MgSiO3 in the amorphous state, one triplet O2 molecule, min.-energy site, 1 cell, d(center–nearest atom) = 2.25 Å in pristine glass, min. contact d(O···Mg) = 2.48 Å by r2SCAN on r2SCAN+rVV10 geometries (remark: not checked against measurements; a learned potential made the glass; the search can miss sites where the gas takes an electron or reacts) -> solution energy (relative to the free gas, negative if bound) 0.57 eV